Computed values

Formula & Symmetry & Functional & Result \\
\hline
Pb3SnCl8 & C2 & r²SCAN+rVV10 & electrons per atom (filled shells, Cl 3p) 5.5; band centre from the valence band top (filled shells, Cl 3p) -2.29 eV \\
rhombohedral RbReCl₆ & R-3 & r²SCAN+rVV10 & states at the Fermi level per eV per atom of its element (Re 5d) 1.65; states at the Fermi level per eV per atom of its element (Cl 3p) 0.27 \\
orthorhombic K₄Ag₂AsP & Amm2 & r²SCAN+rVV10 & electron density of states mass 0.52 m_e; effective density of conduction states at 300 K 9.4e+18 per cm³; distance to the next conduction band 0.28 eV; hole mass 3.0 m_e; hole density of states mass 3.0 m_e; effective density of valence states at 300 K 1.3e+20 per cm³ \\
AgCrGeS3 & Cmcm & DFT-r2SCAN & bulk modulus 57 GPa \\
UAm3O7 & Cmcm & r²SCAN+U & site moments (U) 0.96 μB \\
trigonal C₄H₁₂Cl₉NW₃ & P-3m1 & r²SCAN+rVV10 shifted to the HSE06 gap & refractive index at 589 nm (across c) 2.26; refractive index at 589 nm (along c) 2.24 \\
cubic Co₂GaSe₄ & Fd-3m & DFT-r2SCAN & elastic constant (C11) 121 GPa; elastic constant (C12) 73.9 GPa; elastic constant (C44) 55.0 GPa \\
CoSbO2I & P21/m & DFT-HSE06 & sizes of the largest moments within atomic spheres (Co) 2.55 μB \\